Calculated properties

| compound | system | functional | result |
|---|---|---|---|
| [WO2(C7H4O3)(OH)2]²⁻ anion in water | distorted octahedral, singlet, ligand bound by 1 carboxyl O and 1 phenolic O; ligand, in any protonation state: salicylate | B3LYP-D4/C-PCM with no outer waters | W–O(phenolic) bond length 2.095 Å; W-O(carboxy) bond length 2.201 Å; r_min(W–O_oxo) 1.754 Å; longest tungsten–oxo bond length 1.760 Å; W–OOH distance 1.991 Å |
| [WO3(C9H6NO)(OH)]²⁻ anion in water | distorted octahedral, singlet, ligand bound by 1 phenolic O and 1 ring N; ligand, in any protonation state: 8-hydroxyquinolinate | B3LYP-D4/C-PCM with no outer waters | W–O(phenolic) bond length 2.182 Å; W–N(ring) bond length 2.395 Å; r_min(W–O_oxo) 1.782 Å; longest tungsten–oxo bond length 1.799 Å; W–OOH distance 2.093 Å |